Simulation summary

Within HSE, the (11-20) face of Cd3Mg2STe4 (R3m) (8.9 Å film) is found to have a calculated bandgap energy of 2.6 eV.
Within GGA-PBEsol, the (001) face of Ga4IrCa (Pmma) (6.9 Å film) is found to have a calculated bandgap energy of 0.0 eV.
Within r2SCAN+D3(BJ), a sheet of WReS3Se (Cm) (1 layer) is found to have a calculated bandgap energy of 0.0 eV.
Within HSE, LaLuO3 (P-6m2) is found to have a calculated bandgap energy of 3.2 eV. Measurements on LaLuO3 (perovskite, Pnma) find an optical gap of 5.6 eV.